Simulation summary

We ran PBEsol+DMFT on Hf substituting for V in Ta2VO6 (P42/mnm) (1 in 4) (remark: not the ground state) and found that its long-time d-shell moment in the paramagnet (maximum over sites) is 2.888 Bohr magnetons and its largest instantaneous d-shell magnetic moment is 3.008 Bohr magnetons. When ordered MgS0.5Se0.5(100) surface (Pmmn) (5.6 Å thick layer) is calculated with HSE06@PBE, the ionization potential (IP) is 5.29 eV.